{"compound": "ordered ZrIn0.5Al0.5", "space_group": "P4/mmm, #123", "method": "WC", "density of states within about 0.2 eV of the Fermi level [states/eV per atom]": 0.742, "mean Fermi velocity [10⁵ m/s]": 3.946}
{"compound": "Al1 Cu1 Sn1", "space_group": "F-43m, #216", "method": "r2SCAN+rVV10", "density of states within about 0.2 eV of the Fermi level [states/eV per atom]": 0.274, "mean Fermi velocity [10⁵ m/s]": 10.67, "Drude plasma energy (mean over directions) [eV]": 6.791, "resistivity times mean free path, ρλ (mean over directions) [10⁻¹⁶ Ω m²]": 12.13}
{"compound": "C4 Ti3 W1", "space_group": "I4/mmm, #139", "method": "DFT (PBEsol)", "density of states within about 0.2 eV of the Fermi level [states/eV per atom]": 0.290}
{"compound": "Ir1 Mg1 Sc2", "space_group": "Fm-3m, #225", "method": "hybrid DFT (HSE06)", "density of states within about 0.2 eV of the Fermi level [states/eV per atom]": 0.700, "mean Fermi velocity [10⁵ m/s]": 3.257}